DFT results

## α-cristobalite SiO2(101) with single silanols (one OH per surface Si) at 4.9 per nm², reaction O-Hf(C5H5)(NMe2)2* + H2O2 → O-Hf(C5H5)(NMe2)(OOH)* + HNMe2 (co-reactant's ligand exchange; following O-H* + HfCp(NMe2)3 → O-Hf(C5H5)(NMe2)2* + HNMe2; the grafted Hf is bonded to one O of the surface), in-plane supercell area 1.63 nm²
ωB97M-V//r2SCAN+rVV10 results
remark: r2SCAN+rVV10 missed its lab check on barriers; a barrierless path may exist
energy barrier measured from the adsorbed state: 0.31 eV
ETS relative to separated reactants: -0.39 eV
reverse barrier from the adsorbed products: 0.88 eV
Ea,overall incl. desorption (largest energy increase from any state to a later one): 0.72 eV

## Si(001)-(2×1):F, reaction H2(g) + F* → H* + HF(g) (exchange with a surface group; the two bonds swap partners) at a surface Si atom, in-plane supercell area 2.36 nm²
ωB97M-V//r2SCAN+rVV10 results
remark: not checked against measurements
energy barrier measured from the adsorbed state: 2.18 eV
ETS relative to separated reactants: 2.10 eV
reverse barrier from the adsorbed products: 1.65 eV
Ea,overall incl. desorption (largest energy increase from any state to a later one): 2.18 eV